Computed values

With vdW-DF2, we obtain for Li₂WS₄ (lithium tungsten sulfide) (I4̄2m) an enthalpy of formation of -1.3 eV/atom.
With HSE, we obtain for Tl₂CaPbBr₆ (thallium calcium lead bromide) (Fm3̄m) an enthalpy of formation of -1.3 eV/atom.
Calculations on Pd₆PbSb (palladium lead antimonide) (C2/m) (C2/m order) with r²SCAN yield an enthalpy of formation of -0.3 eV/atom.
With TM, we obtain for Co3Cu2 (R-3m) (remark: doubtful: it includes the strain energy of another functional's geometry) an enthalpy of formation of 0.1 eV/atom.
Calculations on C16H12Te2 (P21) with rVV10 yield an enthalpy of formation of 0.0 eV/atom.
With PET-OMat-S (machine-learned potential), we obtain for Zr₃NbCN₃ (Amm2) an enthalpy of formation of -1.4 eV/atom.
Calculations on Rb₂PdPtO₄ (rubidium palladium platinum oxide) (C2) (C2 order) with r²SCAN yield an enthalpy of formation of -1.0 eV/atom.
With GGA-PBEsol, we obtain for CoNi₃Cu₃ intermetallic (I4mm) (remark: doubtful) an enthalpy of formation of 0.1 eV/atom.
With HSE, we obtain for Pt₂AuTe₆ (platinum gold telluride) (P3̄1m) an enthalpy of formation of -0.3 eV/atom.
Calculations on IrZn7 (Fm-3m) with HSE yield an enthalpy of formation of -0.1 eV/atom.
Calculations on Fe₄Se₅ (iron selenide) (Cmcm) with r²SCAN (remark: not the ground state; doubtful: it relaxed to a cell whose proportions differ from the given one's by over 8%) yield an enthalpy of formation of -0.2 eV/atom.
Calculations on BaLuLiTe₃ (barium lutetium lithium telluride) (P2₁/m) with HSE yield an enthalpy of formation of -1.6 eV/atom.